DFT results

(001)-oriented Au6Ag5Ge surface (Immm), d_slab = 12.2 Å / r2SCAN / surface formation energy 1.0 J m-2
(10-10)-oriented Fe4Co surface (P-3m1), d_slab = 8.4 Å / MACE-MPA-0 (machine-learned potential) / surface formation energy 2.1 J m-2
(010)-oriented Rb2HOBr surface (P21/m), d_slab = 4.4 Å / PBEsol / surface formation energy 0.2 J m-2
(100)-oriented BaSr2Pd2 surface (Cmc21), d_slab = 4.5 Å / LDA (remark: doubtful: it includes the strain energy of another functional's geometry) / surface formation energy 0.8 J m-2
(001)-oriented Pt2Cu5 surface (C2/c), d_slab = 13.6 Å / PBEsol / surface formation energy 2.2 J m-2
Ga2Al3N5 (C2/m), (100) surface, 9.8 Å film / r2SCAN / surface formation energy 1.9 J m-2
(110)-oriented Rh5Pt3 surface (P4/mmm), d_slab = 3.8 Å / r2SCAN / surface formation energy 2.4 J m-2
MgHgZn2S4 (R3m), (11-20) surface, 7.8 Å film / HSE06 / surface formation energy 0.4 J m-2